{"compound": "melt-quenched amorphous InGaZnO4 (quench rate 3 K/ps)", "system": "O atom (bonded to 2 In, 1 Ga and 1 Zn at 1.94 to 2.35 Å), pristine, quenched model 5", "method": "HSE06 on r2SCAN geometries", "remark": "such values missed their lab check; a learned potential made the glass", "¹⁷O quadrupole coupling C_Q (eQV_zz/h) [MHz]": 2.44}
{"compound": "Ga2O3 with an amorphous structure", "system": "O atom (bonded to 3 Ga; 2.69 Å from the defect) at an O vacancy (charge 0; the missing O was bonded to 3 Ga; nearest metals Ga at 1.6 Å, Ga at 1.6 Å, Ga at 1.9 Å, Ga at 3.4 Å and Ga at 3.5 Å)", "method": "r2SCAN meta-GGA", "remark": "such values missed their lab check; a learned potential made the glass", "¹⁷O quadrupole coupling C_Q (eQV_zz/h) [MHz]": 6.66, "EFG asymmetry parameter η": 0.31}
{"compound": "a-InGaZnO (In:Ga:Zn = 1:1:2)", "system": "O atom (bonded to 2 In and 2 Zn; 3.18 Å from the defect) at interstitial H (charge -1; as H on metal; nearest metals Zn at 1.7 Å, Zn at 1.8 Å, Ga at 2.2 Å, Zn at 2.9 Å and Zn at 3.1 Å)", "method": "r2SCAN meta-GGA", "remark": "such values missed their lab check; a learned potential made the glass; usually not the lowest form at this charge; includes a lasting rearrangement of the glass", "¹⁷O quadrupole coupling C_Q (eQV_zz/h) [MHz]": 1.79, "EFG asymmetry parameter η": 0.48}
{"compound": "a-InGaZnO (In:Ga:Zn = 2:1:1)", "system": "O atom (neighbours In at 2.13 Å (which has 5 O), In at 2.16 Å (5 O), Ga at 2.20 Å (5 O), In at 2.33 Å (5 O); 2.44 Å from the defect) at an O vacancy (charge +2; the missing O was bonded to 4 In; nearest metals In at 2.1 Å, In at 2.5 Å, In at 2.6 Å, In at 2.7 Å and Zn at 3.6 Å)", "method": "HSE06 on r2SCAN geometries", "remark": "such values missed their lab check; a learned potential made the glass", "¹⁷O quadrupole coupling C_Q (eQV_zz/h) [MHz]": 3.86, "EFG asymmetry parameter η": 0.71}
{"compound": "amorphous gallium-zinc oxide (5:1 Ga:Zn)", "system": "O atom (bonded to 2 Ga and 1 Zn; 3.32 Å from the defect) (the lower in coupling of 2 such) at an O vacancy holding one H (charge -1; as H on metal; the missing O was bonded to 3 Ga; nearest metals Ga at 1.3 Å, Ga at 2.0 Å, Ga at 2.4 Å, Ga at 3.0 Å and Ga at 3.5 Å)", "method": "LAK on r2SCAN geometries", "remark": "such values missed their lab check; a learned potential made the glass; metals trap two of the electrons, and in HSE06 such forms are almost never as stable as charge +1", "¹⁷O quadrupole coupling C_Q (eQV_zz/h) [MHz]": 4.21}
{"compound": "amorphous In-Ga-Zn oxide (In:Ga:Zn = 5:1:3)", "system": "O atom (bonded to 2 In and 1 Ga; 2.89 Å from the defect) at an O vacancy holding one H (charge -1; as H on metal; the missing O was bonded to 1 Ga and 2 Zn; nearest metals In at 1.6 Å, In at 1.8 Å, Zn at 1.9 Å, Zn at 3.5 Å and In at 3.6 Å)", "method": "HSE06 on r2SCAN geometries", "remark": "such values missed their lab check; a learned potential made the glass; it may ionize in a larger cell; metals trap two of the electrons, and in HSE06 such forms are almost never as stable as charge +1", "¹⁷O quadrupole coupling C_Q (eQV_zz/h) [MHz]": -3.50}
{"compound": "amorphous indium-zinc oxide (2:1 In:Zn)", "system": "O atom (bonded to 3 In; 1.89 Å from the defect) at an O vacancy (charge +2; the missing O was bonded to 4 In; nearest metals In at 2.0 Å, In at 2.1 Å, In at 2.3 Å, In at 2.6 Å and In at 3.4 Å)", "method": "r2SCAN meta-GGA", "remark": "such values missed their lab check; a learned potential made the glass", "¹⁷O quadrupole coupling C_Q (eQV_zz/h) [MHz]": 5.47, "EFG asymmetry parameter η": 0.23}
{"compound": "a-InGaZnO (In:Ga:Zn = 5:1:6)", "system": "O atom (bonded to 2 In and 2 Zn; 3.58 Å from the defect) at an O vacancy holding one H (charge +1; as H on metal; the missing O was bonded to 2 In and 2 Zn; nearest metals Zn at 1.9 Å, In at 2.0 Å, In at 2.2 Å, Zn at 2.4 Å and Zn at 3.0 Å)", "method": "r2SCAN meta-GGA", "remark": "such values missed their lab check; a learned potential made the glass", "¹⁷O quadrupole coupling C_Q (eQV_zz/h) [MHz]": 2.25, "EFG asymmetry parameter η": 0.81}
{"compound": "a-InGaZnO (In:Ga:Zn = 4:2:3)", "system": "O atom (bonded to 1 In and 2 Ga at 1.87 to 2.09 Å), pristine, quenched model 4", "method": "r2SCAN with semicore states", "remark": "such values missed their lab check; a learned potential made the glass", "¹⁷O quadrupole coupling C_Q (eQV_zz/h) [MHz]": 4.38}
{"compound": "In2O3 with an amorphous structure", "system": "O atom (bonded to 3 In at 2.05 to 2.15 Å), pristine, quenched model 1", "method": "HSE06 on r2SCAN geometries", "remark": "such values missed their lab check; a learned potential made the glass", "¹⁷O quadrupole coupling C_Q (eQV_zz/h) [MHz]": 5.54}
{"compound": "amorphous indium-zinc oxide (1:3 In:Zn)", "system": "O atom (bonded to 5 Zn; to 4 Zn without the defect; 2.61 Å from the defect) at interstitial H (charge -1; as H on metal; nearest metals Zn at 1.7 Å, Zn at 1.8 Å, Zn at 2.5 Å, Zn at 2.6 Å and Zn at 3.0 Å)", "method": "r2SCAN meta-GGA", "remark": "such values missed their lab check; a learned potential made the glass; usually not the lowest form at this charge; includes a lasting rearrangement of the glass", "¹⁷O quadrupole coupling C_Q (eQV_zz/h) [MHz]": 0.66, "EFG asymmetry parameter η": 0.57}
{"compound": "a-InGaZnO (In:Ga:Zn = 2:2:1)", "system": "O atom (bonded to 2 In, 1 Ga and 1 Zn at 2.00 to 2.17 Å), pristine, quenched model 5", "method": "r2SCAN meta-GGA", "remark": "such values missed their lab check; a learned potential made the glass", "¹⁷O quadrupole coupling C_Q (eQV_zz/h) [MHz]": 1.54, "EFG asymmetry parameter η": 0.84}